Calculated properties

When osbornite (TiN) (uniaxially strained by -2% along [001]) is calculated with r2SCAN+D3(BJ)-ATM, the lowest zone-center optical phonon frequency (negative if imaginary) is 520.7 cm⁻¹.
When LaHg2 (P6/mmm) (-1% biaxial strain in the (0001) plane) is calculated with GGA-PBEsol, the lowest zone-center optical phonon frequency (negative if imaginary) is 47.09 cm⁻¹.
When In4P2AsSb (P-4m2) (6 GPa) is calculated with PBE+D4, the lowest zone-center optical phonon frequency (negative if imaginary) is 31.13 cm⁻¹.
We ran MACE-MPA-0 (machine-learned potential) on ordered Sn0.5Ge0.25Si0.25 (P21/m) and found that its lowest zone-center optical phonon frequency (negative if imaginary) is 38.97 cm⁻¹.
When H2TaNbO6 (R3) is calculated with SevenNet-0 (machine-learned potential), the lowest zone-center optical phonon frequency (negative if imaginary) is -1659 cm⁻¹.
When HfOS (P213) is calculated with GGA-PBEsol, the lowest zone-center optical phonon frequency (negative if imaginary) is 104.0 cm⁻¹.
We ran LDA on In4GaP4As (Imm2) and found that its lowest zone-center optical phonon frequency (negative if imaginary) is 46.40 cm⁻¹.
We ran optB88-vdW on indium sulfide (InS) (C2/m) and found that its lowest zone-center optical phonon frequency (negative if imaginary) is 60.80 cm⁻¹.